Calculated properties

LaO₈Si₂Ta in I4̄, neutral native silicon interstitial, cell size N_atoms = 24 | GGA-PBEsol | net spin magnetic moment per cell: 0.000 Bohr magnetons | maximum site-projected spin moment: 0.452 Bohr magnetons
Ag₂Br₆NaSb in R3, neutral vacant silver site (site 2 of 2), cell size N_atoms = 30 | r2SCAN+D3(BJ)-ATM (remark: doubtful: the moment doesn't fit the electron count, so bands are partly filled on this k-mesh) | net spin magnetic moment per cell: 0.781 Bohr magnetons | maximum site-projected spin moment: 0.087 Bohr magnetons
GeN₄SiZn₂ in Pm, neutral nitrogen antisite on the zinc site (4-fold site), cell size N_atoms = 32 | optB88-vdW | net spin magnetic moment per cell: 1 Bohr magnetons | maximum site-projected spin moment: 0.410 Bohr magnetons
Cl₆Cs₂FeNa in I4/mmm, bromine replacing chlorine, 1/18 substitution | r2SCAN+rVV10 | net spin magnetic moment per cell: 15 Bohr magnetons | maximum site-projected spin moment: 4.066 Bohr magnetons
AlGa₅In₂P₈ in P3m1, neutral vacant indium site (site 1 of 2), cell size N_atoms = 48 | LDA (remark: doubtful) | net spin magnetic moment per cell: 0.002 Bohr magnetons | maximum site-projected spin moment: 0.000 Bohr magnetons
Ba₂Lu₂O₅ in Ima2, nitrogen replacing oxygen (site 1 of 3), 1/20 substitution | r²SCAN | net spin magnetic moment per cell: 1 Bohr magnetons | maximum site-projected spin moment: 0.702 Bohr magnetons
B₃Ca₄LiN₆ in Im3̄m, silicon replacing boron, 1/6 substitution | AM05 | net spin magnetic moment per cell: 0.999 Bohr magnetons | maximum site-projected spin moment: 0.341 Bohr magnetons
AlGaHgTe₄ in I4̄, germanium replacing aluminum, 1/5 substitution | AM05 (remark: doubtful: the moment doesn't fit the electron count, so bands are partly filled on this k-mesh) | net spin magnetic moment per cell: 0.631 Bohr magnetons | maximum site-projected spin moment: 0.074 Bohr magnetons